Within r²SCAN+D4, Bi3Mg4Rb [P4/mmm] is found to have an electron effective mass of 0.37 m_e.
Al5Co4Ir [P4/mmm] was studied in HSEsol, where its electronic density of states near the Fermi level (within about 0.2 eV) equals 0.216 states/eV per atom.